Simulation summary

crystal & space group & case & functional & remark & result \\
\hline
tin zinc oxide (Sn2ZnO3) & - & freestanding sheet, ε_biax = +4% in plane & PBE & - & ⟨d_NN⟩ 2.148 Å; geometric thickness (center to center of the outermost atoms) 2.637 Å; shortest Zn–neighbor distance in the first coordination shell 2.011 Å; maximum distance from Zn to its first-shell neighbors 2.073 Å \\
hafnium iron germanide (HfFeGe) & P-62m, hexagonal & (10-10) plane strained biaxially by -3%, remaining dimensions unchanged & PBEsol & - & ⟨d_NN⟩ 2.455 Å; shortest Fe–neighbor distance in the first coordination shell 2.337 Å; maximum distance from Fe to its first-shell neighbors 2.932 Å \\
tungsten molybdenum nitride (W2MoN3) & Imm2, orthorhombic & (001) plane strained biaxially by +2.4%, remaining dimensions unchanged & r2SCAN & - & ⟨d_NN⟩ 2.182 Å; shortest W–neighbor distance in the first coordination shell 2.161 Å; maximum distance from W to its first-shell neighbors 2.269 Å \\
Ge5Si2C3 & R3m, rhombohedral & sheared by +2.4% between the [0001] and [11-20] axes & PBE & - & ⟨d_NN⟩ 2.066 Å; shortest Si–neighbor distance in the first coordination shell 1.890 Å; maximum distance from Si to its first-shell neighbors 2.076 Å \\
GeZrO4 & P4/mmm, tetragonal & using the HfZrO4 cell parameters & PBEsol & - & ⟨d_NN⟩ 2.167 Å; average of the 8 shortest interatomic distances from the Ge site 2.158 Å \\
hafnium vanadium carbide (HfV3C4) & C2/m, monoclinic & using the HfTi3C4 cell parameters & r2SCAN & - & ⟨d_NN⟩ 2.101 Å; average of the 6 shortest interatomic distances from the V site 2.185 Å \\
NbW & P4/mmm & on the lattice of NbRu & PBE & - & ⟨d_NN⟩ 2.752 Å; average of the 14 shortest interatomic distances from the W site 2.933 Å \\
Fe & I4/mmm, tetragonal & (001) plane strained biaxially by -1.5%, remaining dimensions unchanged & PBE & - & ⟨d_NN⟩ 2.394 Å; shortest Fe–neighbor distance in the first coordination shell 2.394 Å; maximum distance from Fe to its first-shell neighbors 2.508 Å \\
NbFeSb & F-43m & +4.5% uniaxial strain along [001], other dimensions held & PBEsol & - & ⟨d_NN⟩ 2.590 Å; shortest Sb–neighbor distance in the first coordination shell 2.590 Å; maximum distance from Sb to its first-shell neighbors 2.590 Å \\
barium titanium tin oxide (Ba2TiSnO6) & P4/mmm, tetragonal & (001) plane strained biaxially by -3%, remaining dimensions unchanged & PBE & - & ⟨d_NN⟩ 2.144 Å; shortest O–neighbor distance in the first coordination shell 1.933 Å; maximum distance from O to its first-shell neighbors 2.060 Å \\
ZnSb & Pbca & on the lattice of CdSb & PBEsol & - & ⟨d_NN⟩ 2.785 Å; average of the 5 shortest interatomic distances from the Zn site 2.857 Å \\
La2YAlO6 & P4/mmm & on the lattice of La2RuAlO6 & PBEsol & - & ⟨d_NN⟩ 2.016 Å; average of the 6 shortest interatomic distances from the Y site 1.986 Å \\
titanium niobium vanadium oxide (Ti2NbVO8) & Pmmm, orthorhombic & (001) plane strained biaxially by -1.5%, remaining dimensions unchanged & PBE & - & ⟨d_NN⟩ 1.958 Å; shortest Nb–neighbor distance in the first coordination shell 1.982 Å; maximum distance from Nb to its first-shell neighbors 1.995 Å \\
calcium zinc nitride (CaZn2N2) & P2/m, monoclinic & using the SrZn2N2 cell parameters & r2SCAN & - & ⟨d_NN⟩ 2.082 Å; average of the 16 shortest interatomic distances from the Ca site 3.063 Å \\
rock-salt ScSb & Fm-3m, cubic & using the ScBi cell parameters & PBEsol & - & ⟨d_NN⟩ 2.970 Å; average of the 6 shortest interatomic distances from the Sb site 2.970 Å \\
scandium indium gallium oxide (ScInGa2O6) & R3, rhombohedral & uniaxial strain ∥ [1-100]: -3.6%, transverse dimensions constant & PBEsol & - & ⟨d_NN⟩ 1.948 Å; shortest Ga–neighbor distance in the first coordination shell 1.912 Å; maximum distance from Ga to its first-shell neighbors 2.064 Å \\
intermetallic Co3Mn & Pm-3m, cubic & (001) plane strained biaxially by +1%, remaining dimensions unchanged & PBEsol & doubtful & ⟨d_NN⟩ 2.434 Å; shortest Mn–neighbor distance in the first coordination shell 2.434 Å; maximum distance from Mn to its first-shell neighbors 2.446 Å \\
V2CSi & R-3m & on the lattice of Ta2CSi & r2SCAN & - & ⟨d_NN⟩ 2.286 Å; average of the 3 shortest interatomic distances from the V site 2.080 Å \\
tungsten selenide (WSe3) & P4/mbm, tetragonal & (001) plane strained biaxially by +1.5%, remaining dimensions unchanged & PBE+D3(BJ) & - & ⟨d_NN⟩ 2.310 Å; shortest Se–neighbor distance in the first coordination shell 2.267 Å; maximum distance from Se to its first-shell neighbors 2.437 Å \\
FeOCl-type ZrNBr & - & using the ZrNI cell parameters & PBE+D3(BJ) & - & ⟨d_NN⟩ 2.360 Å; average of the 2 shortest interatomic distances from the Br site 2.794 Å \\
27R-SiC & R3m & +1.6% uniaxial strain along [11-20], other dimensions held & PBEsol & - & ⟨d_NN⟩ 1.890 Å; shortest C–neighbor distance in the first coordination shell 1.889 Å; maximum distance from C to its first-shell neighbors 1.901 Å \\
spinel Sn3N4 & - & sheared by +5.4% between the [110] and [001] axes & PBE & - & ⟨d_NN⟩ 2.142 Å; shortest N–neighbor distance in the first coordination shell 2.095 Å; maximum distance from N to its first-shell neighbors 2.210 Å \\
Al2NP & P3m1, trigonal & (0001) plane strained biaxially by -4.5%, remaining dimensions unchanged & PBE & - & ⟨d_NN⟩ 1.991 Å; shortest Al–neighbor distance in the first coordination shell 1.883 Å; maximum distance from Al to its first-shell neighbors 1.985 Å \\
GaAlP2 & R3m & on the lattice of GaAlAs2 & PBE & - & ⟨d_NN⟩ 2.482 Å; average of the 4 shortest interatomic distances from the P site 2.486 Å \\
LiNbO3 & P21/c & -2.25% uniaxial strain along [100], other dimensions held & PBEsol & - & ⟨d_NN⟩ 1.894 Å; shortest Li–neighbor distance in the first coordination shell 1.877 Å; maximum distance from Li to its first-shell neighbors 2.233 Å \\
galena (PbS) & Fm-3m, cubic & (001) plane strained biaxially by +2.25%, remaining dimensions unchanged & PBE & - & ⟨d_NN⟩ 3.000 Å; shortest S–neighbor distance in the first coordination shell 3.000 Å; maximum distance from S to its first-shell neighbors 3.067 Å \\
MoTaS2Se2 & P-6m2 & +3% shear strain between [11-20] and [1-100] & PBE+D3(BJ) & - & ⟨d_NN⟩ 2.486 Å; shortest Mo–neighbor distance in the first coordination shell 2.518 Å; maximum distance from Mo to its first-shell neighbors 2.539 Å \\
β-P4S5 & - & sheared by +3.6% between the [100] and [010] axes & r²SCAN+D3(BJ) & - & ⟨d_NN⟩ 2.107 Å; shortest S–neighbor distance in the first coordination shell 2.100 Å; maximum distance from S to its first-shell neighbors 2.129 Å \\
hafnium niobium titanium silicide (Hf2NbTi5Si8) & Pmm2, orthorhombic & (010) plane strained biaxially by +2.4%, remaining dimensions unchanged & r2SCAN & - & ⟨d_NN⟩ 2.626 Å; shortest Nb–neighbor distance in the first coordination shell 2.681 Å; maximum distance from Nb to its first-shell neighbors 2.944 Å \\
W2CrAlN2 & P4mm & -1.5% biaxial strain in the (001) plane, other dimensions held & PBEsol & - & ⟨d_NN⟩ 2.151 Å; shortest W–neighbor distance in the first coordination shell 2.048 Å; maximum distance from W to its first-shell neighbors 2.191 Å \\
intermetallic TiZrCu & I4mm, tetragonal & using the HfZrCu cell parameters & PBEsol & - & ⟨d_NN⟩ 2.786 Å; average of the 13 shortest interatomic distances from the Ti site 2.996 Å \\
PbSi4CGe4 & Imm2 & +3% biaxial strain in the (001) plane, other dimensions held & r2SCAN & - & ⟨d_NN⟩ 2.361 Å; shortest C–neighbor distance in the first coordination shell 2.131 Å; maximum distance from C to its first-shell neighbors 2.131 Å \\